When CaPtZn2 intermetallic in Cmcm, No. 63 is calculated with r²SCAN, the bulk modulus is 58 GPa.

When BiO4Te in Cc, No. 9 is calculated with HSE06, the calculated bandgap is 3.82 eV.